Calculated properties

SrCaGa₄O₈ (Imm2), neutral antisite Sr on the Ga sublattice, 28-atom simulation cell
functional: r2SCAN+rVV10
net spin moment of the cell: 1 μB
largest spin moment on one atom: 0.649 μB

TiCu5In2 (P4/mmm), neutral Cu-on-In antisite (14-fold site), 32-atom cell, from the pure elements
functional: HSE06
remark: doubtful: it includes the strain energy of another functional's geometry
defect formation energy: 0.44 eV

AgCu₆ (Immm)
functional: HSE06
calculated band gap: 0.00 eV

Fe₂MnGeN (I4/mcm)
functional: PBEsol
remark: not the ground state
spin polarisation near the Fermi level: 25.53 %
shear modulus (Hill average): 108.2 GPa
Young's modulus (Hill average): 282.6 GPa
elastic constant C11: 440.1 GPa
elastic constant C12: 181.7 GPa
elastic constant C13: 147.4 GPa

BaYAgSe₃ (1 1 0) (Cmcm), 12.1-Å-thick slab
functional: HSE12s
ionization energy: 5.28 eV

Zr₂TaAu₂ (I4/mmm)
functional: PET-MAD-S 1.6 (machine-learned potential)
volume: 19.5 Å³/atom

CaCu₁₁Si (P1̄), neutral vacant Cu site (next to 8 Cu and 2 Si), 26-atom cell, chemical potentials of the pure elements
functional: r2SCAN+D4
defect formation energy: 1.08 eV

HfTiNi₂ (112̄0) (R3̄m), 8.3-Å-thick slab
functional: r²SCAN
density of states within about 0.2 eV of the Fermi level: 0.785 states/eV per atom

CsSiP₂O₇F (P2₁), Ge substituting for P (site 2 of 2), 1 in every 8 substituted
functional: PET-OMat-S (machine-learned potential)
substitution energy: 3.85 eV

Fe₁₁Si (C2/m), Os substituting for Fe (site 1 of 5), 1 in every 33 substituted
functional: r²SCAN
lattice constant a: 4.049 Å
lattice constant b: 12.18 Å
lattice constant c: 5.702 Å
mean distance from the doped site to its 8 nearest neighbours: 2.528 Å
change in volume per atom: 1.198 %

LiLuSTe (P3m1), (11-20) surface, 6.1 Å film
functional: TASK
calculated smallest direct gap: 2.968 eV

AuPS₂ (Pm), free-standing 2D crystal, 1L nanosheet
functional: rev-vdW-DF2
remark: doubtful
ionization energy: 4.97 eV

Pt₃Ag (P6̄m2), Mg substituting for Ag, 1 in every 9 substituted
functional: r²SCAN
density of states within about 0.4 eV of the Fermi level: 0.989 states/eV per atom

In₃Ga₃Se₅Te (P3m1), neutral antisite In on the Ga sublattice (site 1 of 3), 48-atom simulation cell
functional: HSE06+D3(BJ)
calculated widest gap near the Fermi level: 1.082 eV
calculated gap between filled and empty levels: 1.082 eV

Ca₂RhAl (112̄0) (R3m), 8.4-Å-thick slab
functional: PBEsol
work function: 3.30 eV

HfVS₂Se₂, In substituting for vanadium in a sheet, 1 in every 6 substituted
functional: HSE06
density of states within about 0.4 eV of the Fermi level: 0.146 states/eV per atom
spin polarisation near the Fermi level: 21.97 %
net spin moment of the cell: 4.588 μB
largest spin moment on one atom: 1.110 μB

TiCu2 (Cmcm), (010) surface, 6.8 Å film
functional: r²SCAN
work function: 4.45 eV

CdHg4SeSTe3 (Pm)
functional: PET-MAD-S 1.6 (machine-learned potential)
volume: 32.3 Å³/atom

Au₅Cu₆Zn (0 0 1) (Immm), 11.8-Å-thick slab
functional: AM05
remark: doubtful
density of states within about 0.2 eV of the Fermi level: 0.334 states/eV per atom

Ti₄Cu₂O (Fd3̄m), Mn substituting for Ti (16-fold site), 1 in every 16 substituted
functional: PBEsol
lattice constant a: 11.28 Å
mean distance from the doped site to its 2 nearest neighbours: 2.237 Å
change in volume per atom: -0.569 %

Hf5C4O (C2/m), B substituting for C (site 1 of 2), 1 in 12
functional: PBEsol
density of states within about 0.4 eV of the Fermi level: 0.207 states/eV per atom

RbScFeCl₆ (P312)
functional: M11
remark: doubtful
calculated widest gap near the Fermi level: 10.36 eV

Rb₂AlGaSe₃S (P1)
functional: r²SCAN
transverse speed of sound in a polycrystal: 1.484 km/s
elastic Debye temperature: 156.3 K

Cd₃ZnSe₄ (P4̄3m), neutral native Zn interstitial, 32-atom cell, chemical potentials of the pure elements
functional: HSE06
remark: doubtful: it includes the strain energy of another functional's geometry
defect formation energy: 2.22 eV

trichromium dicarbide (Cmcm), N substituting for C (6-fold site), 1 in every 12 substituted
functional: HSE06
substitution energy: -0.78 eV

La₂YNi₂B₂N₃ (I4/mmm)
functional: HSE06
density of states within about 0.2 eV of the Fermi level: 0.364 states/eV per atom

YFe₄Ge₂ (1 0 0) (P4₂/mnm), 7.1-Å-thick slab
functional: r²SCAN
net moment: 1.20 μB/atom

Zn₂Si₂PSb₂As (C2)
functional: PET-MAD-S 1.6+D3(BJ) (machine-learned potential)
volume: 23.2 Å³/atom

Ga₂BN₂P (1 0 0) (Imm2), 9.6-Å-thick slab
functional: r²SCAN
surface energy: 1.21 J/m2

Sr₇In₃O₂ (P2/m), Zn substituting for In (next to 2 In and 10 Sr), 1 in every 6 substituted
functional: r2SCAN+SOC
density of states within about 0.4 eV of the Fermi level: 0.456 states/eV per atom

tetragonal germanium(IV) oxide, Li substituting for Ge, 1 in every 8 substituted
functional: LDA
remark: doubtful: the moment doesn't fit the electron count, so bands are partly filled on this k-mesh
net spin moment of the cell: 2.101 μB
largest spin moment on one atom: 0.191 μB

BaLa₂S₄ (I4̄2d), K substituting for Ba, 1 in every 4 substituted
functional: DSH
remark: doubtful: a hybrid seldom loses a moment, so this one has probably kept a false state from its start
calculated gap between filled and empty levels: 0.000 eV
net spin moment of the cell: 0.000 μB
largest spin moment on one atom: 0.056 μB